Simulation summary

CuVO3 [Im-3]
functional: DFT (PBE)
average volume per atom: 9.6 Å^3/atom

Ca2Ir6Pt3B6 [P6/mmm]
functional: r2SCAN meta-GGA
average volume per atom: 14.1 Å^3/atom

ZnCoMnO3 [Cc]
functional: r2SCAN meta-GGA
average volume per atom: 12.1 Å^3/atom

Hf2AsTe [R3m]
functional: r2SCAN meta-GGA
average volume per atom: 22.1 Å^3/atom

Au2O2(NO3) [C2/m]
functional: r2SCAN+rVV10
average volume per atom: 15.5 Å^3/atom

TlGe3SbTe5 [R3m]
functional: HSEsol
average volume per atom: 28.8 Å^3/atom

(H3O)MgF3·6H2O [P31c]
functional: r2SCAN+D3
average volume per atom: 8.0 Å^3/atom

Na2Mn5As4 [I-42m]
functional: r2SCAN+rVV10
average volume per atom: 21.3 Å^3/atom